First-principles data

Crystal; Space group; Method; Result
Fe2Pt3Al; Cmmm; GGA-PBEsol; lowest optical phonon at the zone centre (negative if imaginary) 64.93 cm⁻¹
Ti2VC2; C2/m; GGA-PBEsol; lowest optical phonon at the zone centre (negative if imaginary) 186.1 cm⁻¹
TaPd8; I4/mmm; PET-MAD-S 1.6 (machine-learned potential); lowest optical phonon at the zone centre (negative if imaginary) 107.4 cm⁻¹
Y4ScAu5; P4/mmm; SevenNet-l3i5 (machine-learned potential); lowest optical phonon at the zone centre (negative if imaginary) 25.59 cm⁻¹
ZrPbO4; I41/a; MACE-MPA-0 (machine-learned potential); lowest optical phonon at the zone centre (negative if imaginary) 54.87 cm⁻¹
Ru3Ga2Al; Cmmm; PET-OMAD-S (machine-learned potential); lowest optical phonon at the zone centre (negative if imaginary) 83.93 cm⁻¹
TaNb11; Immm; GGA-PBEsol; lowest optical phonon at the zone centre (negative if imaginary) 80.78 cm⁻¹
KIn2ClBr2; I4/mmm; GGA-PBEsol; "lowest optical phonon at the zone centre (negative if imaginary) 14.74 cm⁻¹; mean electronic relative permittivity 5.348; long-wavelength refractive index (mean over directions) 2.313"
Sc2S2Se; Immm; GGA-PBEsol; lowest optical phonon at the zone centre (negative if imaginary) 69.59 cm⁻¹
ScAuIn; P63/mmc; PET-OMat-S (machine-learned potential); lowest optical phonon at the zone centre (negative if imaginary) 31.34 cm⁻¹
CrSbSe; P213; GGA-PBEsol; lowest optical phonon at the zone centre (negative if imaginary) 78.15 cm⁻¹
HfZrSn; Pnma; GGA-PBEsol; lowest optical phonon at the zone centre (negative if imaginary) 64.77 cm⁻¹
Nb4VGa3; I4/mcm; GGA-PBEsol; lowest optical phonon at the zone centre (negative if imaginary) 79.89 cm⁻¹
Zr2RhNi6; C2/m; SevenNet-l3i5 (machine-learned potential); lowest optical phonon at the zone centre (negative if imaginary) 55.09 cm⁻¹
Ni3Sn2Sb2; Cm; MACE-MPA-0 (machine-learned potential); lowest optical phonon at the zone centre (negative if imaginary) 88.31 cm⁻¹
Ti5In; P-62m; GGA-PBEsol; lowest optical phonon at the zone centre (negative if imaginary) 116.8 cm⁻¹
CuSn2GaO4; C2/m; SevenNet-l3i5 (machine-learned potential); lowest optical phonon at the zone centre (negative if imaginary) 80.26 cm⁻¹
PdIrTe3; Cmc21; PET-OMat-S (machine-learned potential); lowest optical phonon at the zone centre (negative if imaginary) 49.45 cm⁻¹
Mn5Co2; C2/c; MACE-MPA-0 (machine-learned potential); lowest optical phonon at the zone centre (negative if imaginary) 104.5 cm⁻¹
LaNiRhSn2; P4/nmm; PET-OMat-S (machine-learned potential); lowest optical phonon at the zone centre (negative if imaginary) 51.01 cm⁻¹
Ti3Nb3Ge2Si; P-62m; GGA-PBEsol; lowest optical phonon at the zone centre (negative if imaginary) 133.2 cm⁻¹
YCuO3; Pbcm; MACE-MPA-0 (machine-learned potential); lowest optical phonon at the zone centre (negative if imaginary) 76.63 cm⁻¹
CoCu5Al; I4mm; SevenNet-0 (machine-learned potential); lowest optical phonon at the zone centre (negative if imaginary) 72.55 cm⁻¹
Li2BaSiTe4; I-42m; GGA-PBEsol; lowest optical phonon at the zone centre (negative if imaginary) 42.05 cm⁻¹
HfV3C4; R-3m; GGA-PBEsol; lowest optical phonon at the zone centre (negative if imaginary) 130.8 cm⁻¹
Al5NP3As; Imm2; PET-OMat-S (machine-learned potential); lowest optical phonon at the zone centre (negative if imaginary) 85.58 cm⁻¹
InAl4P3Sb2; R3m; PET-OMAD-S (machine-learned potential); lowest optical phonon at the zone centre (negative if imaginary) 34.74 cm⁻¹
ordered MoSSe0.5Te0.5; C2/m; MACE-MPA-0+D3(BJ) (machine-learned potential); lowest optical phonon at the zone centre (negative if imaginary) 18.38 cm⁻¹
NaCoNi2O6; C2/m; GGA-PBEsol; lowest optical phonon at the zone centre (negative if imaginary) 107.0 cm⁻¹
Ba2Ag; Pnma; PET-MAD-S 1.6 (machine-learned potential); lowest optical phonon at the zone centre (negative if imaginary) 11.25 cm⁻¹
BaCuZn2; R-3m; GGA-PBEsol; lowest optical phonon at the zone centre (negative if imaginary) 56.14 cm⁻¹
RuRh3; I4/mmm; GGA-PBEsol; lowest optical phonon at the zone centre (negative if imaginary) 148.3 cm⁻¹